First-principles data

Formula  Symmetry  Method  Formation energy from the elements [eV atom⁻¹]
cubic ordered Mo3Ga0.5Al0.5  Pm-3, #200  DFT-r2SCAN  -0.22